Calculated properties

With LDA, we obtain for Ni2RuW5 (P-4m2, tetragonal) (remark: doubtful: it includes the strain energy of another functional's geometry) a heat of formation of 0.09 eV atom⁻¹.
With SevenNet-0 (machine-learned potential), we obtain for GaMn2Ti (Fm-3m, cubic) (on the lattice of TiRu2Ga) a longitudinal sound speed in the polycrystalline material of 4.052 km s⁻¹, a polycrystalline shear wave velocity of 1.790 km s⁻¹ and an elastic Debye temperature θD of 248.0 K.
With PBEsol+DMFT, we obtain for Al3Co3MoTi (P-4m2, tetragonal) a largest long-lived d-shell local moment in the paramagnetic state of 0.166 μ_B, a largest instantaneous d-shell magnetic moment of 1.692 μ_B and a mass enhancement m*/m of 1.278.
With PBEsol, we obtain for Sn2SrSe3 (Immm, orthorhombic) (-2.4% uniaxial strain along [010]) a strain energy of 7.506 meV per atom and a uniaxial stress (tension positive) of -3.650 GPa.
With MS0, we obtain for Pb2Cd6Se7S (Cm) a hole effective mass (harmonic mean over directions) of 0.443 m₀.
With rVV10, we obtain for C12H10Cl2HgN2O4 (P-1, triclinic) (at 0.5 GPa) an electron effective mass of 4.15 m₀.
With PBEsol+D3, we obtain for KNaSrCaI6 (R3) (+2% uniaxial strain along [11-20]) a calculated Eg of 3.89 eV.
With SevenNet-l3i5 (machine-learned potential), we obtain for TmCsS2 (R-3m, rhombohedral) (+1% biaxial strain in the (0001) plane) a volume of 29.1 Å³/atom.
With r2SCAN, we obtain for Lu2YLa3O9 (P3m1, trigonal) (-1% biaxial strain in the (10-10) plane) a volume of 14.6 Å³/atom.
With AM05, we obtain for orthorhombic perovskite potassium niobium oxide (at 2.5 GPa) (remark: doubtful) a hole effective mass (harmonic mean over directions) of 1.591 m₀.
With PBEsol, we obtain for L10 MnGa (P4/mmm) (+1% uniaxial strain along [110]) (remark: not the ground state) a lattice constant a of 2.765 Å, a cell length c of 3.322 Å, a density of 8.155 g/cm^3, a mean nearest-neighbour distance of 2.543 Å, a shortest Mn–neighbor distance in the first coordination shell of 2.543 Å and a maximum distance from Mn to its first-shell neighbors of 2.765 Å.
With PBEsol, we obtain for Fe2Al3 (P-3m1) (remark: not the ground state) a net magnetization of 0.65 μ_B/atom.
With SevenNet-0 (machine-learned potential), we obtain for KB2BiO6 (R-3, rhombohedral) (remark: without LO-TO splitting) a highest phonon wavenumber at q = 0 (without LO–TO splitting) of 1084 cm-1.
With HSE06, we obtain for TaGa2SbO8 (Cmmm, orthorhombic) (at 6 GPa) a calculated min. direct gap of 3.685 eV.
Calculations on Hg3Mg4Se3Te4 (R3m, rhombohedral) with PET-OMAD-S (machine-learned potential) yield a lowest ω_opt(Γ) (< 0 if imaginary) of 10.48 cm-1.
With rev-vdW-DF2, we obtain for ScGeSbSe4 (R3m, rhombohedral) (remark: doubtful: the gap is so narrow that the bands may be crossed or inverted) a calculated Eg of 0.07 eV.